Simulation summary

[r2SCAN] CuNi₅Sc₆ [Cmmm, No. 65]: 3d-projected electron count per Sc site in the occupied bands = 2.0, centre of gravity of the occupied Sc 3d states with respect to the Fermi energy = -2.16 eV, 3d-projected electron count per Ni site in the occupied bands = 8.9, centre of gravity of the occupied Ni 3d states with respect to the Fermi energy = -2.09 eV, 3d-projected electron count per Cu site in the occupied bands = 9.7, centre of gravity of the occupied Cu 3d states with respect to the Fermi energy = -3.51 eV
[r2SCAN+rVV10] Se₉Ti₂ [P-1, No. 2]: energy above the hull (EAH) = 26 meV per atom, atomisation energy per atom = 3.79 eV/atom, density = 4.74 g/cm3
[r2SCAN] IrNb₂Ta₃ [Cmmm, No. 65]: computed Eg = 0.0 eV
[r2SCAN] BIr₂RhY [P4/mmm, No. 123]: 2p-projected electron count per B site in the occupied bands = 2.6, centre of gravity of the occupied B 2p states with respect to the Fermi energy = -5.14 eV